Simulation summary

HSE06 hybrid DFT gives a sheet of rhombohedral Pt3NiO8 (space group R-3m) (1L nanosheet) an E_vac − E_VBM of 8.53 eV.

HISS gives the (010) surface of Cs2BaSn2S4 (space group C2/m) (8.3 Å film) an EA of 1.68 eV.

HSE12s gives the orthorhombic Au5Cu(010) surface (space group Cmmm) (12.2 Å thick) (remark: doubtful) an electronic DOS in a window of about ±0.2 eV centered on the Fermi energy of 0.211 states/eV per atom.

HSE06 hybrid DFT predicts that the hexagonal FeNi2(10-10) surface (space group P-62m) (5.9 Å thick) (remark: doubtful: it includes the strain energy of another functional's geometry) has a surface energy per unit area of 1.96 J/m2.

r2SCAN+SOC predicts that the tetragonal MgY2S3(001) surface (space group I4/mmm) (8.2 Å thick) has a calculated Eg of 0.00 eV.

HSE06 hybrid DFT gives the monoclinic Zr2NiCu(010) surface (space group P21/m) (8.3 Å thick) a calculated Eg of 0.00 eV.

r2SCAN meta-GGA predicts that a neutral Hg-on-Cu antisite in AgCuHgSnTe4 (space group I-4) (32-atom cell) has a mean radial displacement of the defect's first coordination shell (positive outward) of 0.243 Å and a max. displacement of host atoms of 0.251 Å.

HSE06 hybrid DFT predicts that Ti8In2C3N3 (space group P-3m1) has a K0 of 197 GPa.

OFR2 predicts that Cl incorporated on the N sublattice in zinc-blende gallium nitride (substituted fraction x = 1/16) has a calculated largest eigenvalue gap in the neighborhood of the Fermi level of 1.166 eV and a calculated HOMO-LUMO gap of 0.000 eV. Experimentally, undoped GaN (zincblende, F-43m) has a band gap of 3.3 eV (extrapolated to 0 K).

MS-PBEl gives orthorhombic W2TiMoSe8 (space group Pmm2) an electronic DOS in a window of about ±0.4 eV centered on the Fermi energy of 0.322 states/eV per atom.

EAM (force field) gives hexagonal Ni7Cu2 (space group P-62m) an elastic stiffness constant C44 of 29.88 GPa, a ν_VRH of 0.358, a longitudinal acoustic velocity (polycrystalline average) of 5.019 km/s, a transverse wave speed cT in a polycrystalline solid of 2.358 km/s and a Debye temperature from elastic wave velocities of 351.4 K.

SCAN+rVV10 predicts that monoclinic K2NaGaI4 (space group P2/m) has a heat of formation of -1.43 eV per atom.

MACE-MPA-0 (machine-learned potential) gives the (001) surface of CdGeO3 (space group C2/c) (7.9 Å film) a surface energy per unit area of 0.96 J/m2.

SCAN gives Pb incorporated on the Sn sublattice (next to 3 Ge and 1 Si) in monoclinic SnGe4Si (space group Pm) (substituted fraction x = 1/4) (remark: doubtful: it includes the strain energy of another functional's geometry) a substitution energy E_sub of 0.54 eV.

MS2 predicts that monoclinic ordered BaSn0.5Ge0.5O3 (space group P21) has a CBM effective mass of 0.44 mₑ.

HSE12s predicts that Pt incorporated on the Ir sublattice in D019 WIr3 (substituted fraction x = 1/18) has an electronic DOS in a window of about ±0.4 eV centered on the Fermi energy of 0.482 states/eV per atom.

HSE06 hybrid DFT predicts that a neutral Cu vacancy (14-fold site) in monoclinic SrCu12 (space group C2/m) (26-atom host supercell) has an electronic DOS in a window of about ±0.4 eV centered on the Fermi energy of 0.253 states/eV per atom.

r2SCAN meta-GGA predicts that hexagonal TaNi3 (space group P63/mmc) has a lattice constant a of 5.088 Å, a length of lattice vector c of 4.274 Å, a crystal density of 12.37 g/cc, a mean nearest-neighbour distance of 2.500 Å and a shortest interatomic distance of 2.486 Å.

DFT (PBEsol) gives a neutral Y vacancy in CaY6Se8 (space group Fm-3m) (60-atom cell) (remark: doubtful) an electronic DOS in a window of about ±0.4 eV centered on the Fermi energy of 0.328 states/eV per atom.

r2SCAN meta-GGA gives Hg incorporated on the Cu sublattice in rhombohedral perovskite LaCuO3 (substituted fraction x = 1/8) an electronic DOS in a window of about ±0.4 eV centered on the Fermi energy of 0.249 states/eV per atom.

r2SCAN meta-GGA predicts that the tetragonal Zr2AsN(110) surface (space group P4/mmm) (7.6 Å thick) (remark: doubtful) has an electronic DOS in a window of about ±0.2 eV centered on the Fermi energy of 0.510 states/eV per atom.

revTPSS gives the tetragonal magnesium sulfide(101) surface (space group P42/mnm) (10.5 Å thick) an EA of 2.87 eV.

HSE06+D3 predicts that monoclinic ordered Hf0.75Zr0.25Se1.5Te0.5 (space group Cm) has a calculated lowest direct bandgap of 0.483 eV.

r2SCAN+rVV10 gives Mo incorporated on the Ti sublattice in cubic strontium titanate (substituted fraction x = 1/8) a substitution energy E_sub of 4.33 eV.

HSE06 hybrid DFT predicts that the (010) surface of Ga2S2Te (space group Cc) (10.4 Å film) has a surface energy per unit area of 0.55 J/m2.

r2SCAN meta-GGA gives a (100) film of Rb2NiSb2 (ca. 7 Å thick, in the ordered crystal's own setting, outermost Sb sites occupied by Bi) an E_vac − E_VBM of 2.39 eV.

DFT (PBEsol) gives a (010) film of ordered AlP0.6As0.4 (roughly 8 Å in thickness, a {110} face of the cubic parent, outermost arsenic substituted with nitrogen) an E_vac − E_VBM of 5.26 eV.

r2SCAN meta-GGA gives the (001) surface of Ti2Ru (space group Cmcm) (11.0 Å film) a work function of 4.52 eV.

DFT (PBEsol) predicts that the orthorhombic ordered GaP0.2Sb0.8(100) surface (space group Imm2) (8.5 Å thick) has a surface energy per unit area of 0.58 J/m2.

N12 gives neutral Pt on the Sc site in rhombohedral ScPt4Al3 (space group R-3m) (32-atom host supercell) an electronic DOS in a window of about ±0.4 eV centered on the Fermi energy of 0.344 states/eV per atom.

r2SCAN meta-GGA gives Sb incorporated on the Se sublattice in tetragonal PbB2Se4 (space group I422) (substituted fraction x = 1/16) a substitution energy E_sub of 2.37 eV.

RPA@r2SCAN predicts that monoclinic AlTaNbW5 (space group Pm) has an AlTa2W5–AlNb2W5 mixing energy (Pm endmembers as reference) of 1.011 meV per atom.